First-principles data

crystal & space group & system & method & result \\
\hline
W$_6$PtAg & Pm$\bar{3}$, No. 200 & on the lattice of Nb6PtAg & DFT-HSE06 & electronic density of states near the Fermi level (within about 0.2 eV) 0.768 states/eV per atom \\
HfPdCuGe$_2$ & I$\bar{4}$m2, No. 119 & - & r2SCAN+SOC & electronic density of states near the Fermi level (within about 0.2 eV) 0.248 states/eV per atom \\
YRhCuZn & F$\bar{4}$3m, No. 216 & on the lattice of YRhPdZn & DFT-PBEsol & electronic density of states near the Fermi level (within about 0.2 eV) 0.572 states/eV per atom; average v$_F$ 5.649 10⁵ m/s \\
ScPt$_2$Zn$_3$ & P6/mmm, No. 191 & - & DFT-r2SCAN & electronic density of states near the Fermi level (within about 0.2 eV) 0.526 states/eV per atom; directionally averaged bare plasma frequency 6.282 eV; Drude ħω_p (ab-plane component) 5.096 eV; c-axis Drude plasma frequency 8.151 eV; mean ρ$_0$ × λ over crystal directions 9.578 10⁻¹⁶ Ω m²; basal-plane ρλ 12.38 10⁻¹⁶ Ω m² \\